Calculated properties

Crystal	Space group	Method	Volume [Å³/atom]
palladium cobalt germanide (PdCo₂Ge₂)	P4/mbm	DFT-r2SCAN	12.7
ordered Sn₀.₁₈₇₅Ge₀.₇₅Si₀.₀₆₂₅	R3m	DFT-r2SCAN	24.9